{"formula": "Sn2BiTaO6", "sg": "R3", "case": "Ga replacing Sn (site 2 of 2), 1 in every 8 substituted", "xc": "GW (G₀W₀@HSE06)", "calculated widest gap near the Fermi level [eV]": 2.062, "calculated gap between filled and empty levels [eV]": 2.062}
{"formula": "A15 Mo3Al", "case": "Nb replacing Al, 1 in every 8 substituted", "xc": "r2SCAN-L", "density of states within about 0.4 eV of the Fermi level [states/eV per atom]": 0.515}
{"formula": "TaNb2W2Mo", "case": "film, in (100) orientation,, thickness ≈ 10 Å, indices referred to the ordered cell, Co substituted for the outermost Mo", "xc": "PBEsol", "density of states within about 0.2 eV of the Fermi level [states/eV per atom]": 1.061, "spin polarisation near the Fermi level [%]": -9.40, "largest spin moment on one atom [μB]": 1.041}
{"formula": "Mg2RuH6", "sg": "Fm-3m", "xc": "SCAN", "remark": "doubtful: it includes the strain energy of another functional's geometry", "formation energy [eV per atom]": -0.43}
{"formula": "Co2ZrSi2", "sg": "I4/mmm", "case": "Al replacing Co, 1 in every 10 substituted", "xc": "r2SCAN", "substitution energy [eV]": 1.06}
{"formula": "α-PbO2", "case": "Al replacing Pb, 1 in every 8 substituted", "xc": "LDA", "net spin moment of the cell [μB]": 1.074, "largest spin moment on one atom [μB]": 0.493}
{"formula": "CoPt3Se6", "sg": "R-3", "xc": "vdW-DF-C09", "volume [Å³ per atom]": 19.7}
{"formula": "HgIn2PbCl4", "sg": "C2/m", "xc": "PET-OMat-S+D3(BJ) (machine-learned potential)", "shear modulus (Hill average) [GPa]": 7.94, "Young's modulus (Hill average) [GPa]": 20.93, "Poisson's ratio (Hill average)": 0.318, "longitudinal speed of sound in a polycrystal [km/s]": 2.329, "transverse speed of sound in a polycrystal [km/s]": 1.202, "elastic Debye temperature [K]": 129.8}
{"formula": "Ba2AuInO4", "sg": "P4/mmm", "case": "Hg replacing Au, 1 in every 4 substituted", "xc": "HSE06", "calculated widest gap near the Fermi level [eV]": 1.149, "calculated gap between filled and empty levels [eV]": 0.599, "net spin moment of the cell [μB]": 1, "largest spin moment on one atom [μB]": 0.235}
{"formula": "Cu2Al3", "sg": "P-3m1", "xc": "WC", "density of states within about 0.4 eV of the Fermi level [states/eV per atom]": 0.267}
{"formula": "BaAuSbTe3", "sg": "P21/m", "case": "(010) slab, film thickness 4.4 Å", "xc": "r2SCAN", "surface energy [J/m²]": 0.26}
{"formula": "In3PAs2", "sg": "P-3m1", "case": "neutral As self-interstitial, 24-atom supercell, referenced to the pure elements", "xc": "rMS-RPBEl", "remark": "doubtful: it includes the strain energy of another functional's geometry", "formation energy [eV]": 1.66}
{"formula": "Nb2W2SeTe7", "sg": "P3m1", "case": "Bi replacing Te (site 6 of 7), 1 in every 21 substituted", "xc": "rMS-RPBEl", "remark": "doubtful: it includes the strain energy of another functional's geometry", "substitution energy [eV]": 1.33}
{"formula": "Zr3AlC2 MAX phase", "xc": "LDA", "density of states within about 0.4 eV of the Fermi level [states/eV per atom]": 0.330}
{"formula": "Ru2IrSi3", "sg": "P4/mmm", "case": "(110) slab, film thickness 8.3 Å", "xc": "r2SCAN", "remark": "doubtful", "density of states within about 0.2 eV of the Fermi level [states/eV per atom]": 0.245}
{"formula": "Rb2NiSb2", "sg": "Cmcm", "xc": "HISS+SOC", "calculated smallest direct gap [eV]": 1.736, "hole mass (harmonic mean over directions) [m_e]": 0.845}